DFT results

Be on Hf's site in monoclinic HfO2 [P21/c] (charge -1, spin 1/2, about C1 symmetry, nucleus: Hf with 7 O at 2.02 to 2.25 Å, 4.23 Å from the atom with the most spin) was studied in r2SCAN on HSE06 geometries (remark: this charge is never the stable one; the isotropic part lacks core polarization), where its isotropic hyperfine coupling constant of ¹⁷⁷Hf equals 28.4 MHz and its ¹⁷⁷Hf dipolar HFC A_dip (A∥ = A_iso + 2A_dip) equals 5.21 MHz. Within DD-PBE0 on HSE06 geometries, Zn incorporated on the Hf sublattice in ordered Hf₀.₅Zr₀.₅O₂ [Pc, #7] (polar orthorhombic phase, Hf and Zr in alternate (001) planes, charge -1, spin 1/2, about C1 symmetry, nucleus: Hf with 7 O at 2.03 to 2.27 Å, 4.69 Å from the atom with the most spin) (remark: this charge is never the stable one; the isotropic part lacks core polarization) is found to have an isotropic hyperfine coupling constant of ¹⁷⁷Hf of 3.28 MHz and a ¹⁷⁷Hf dipolar HFC A_dip (A∥ = A_iso + 2A_dip) of 1.00 MHz.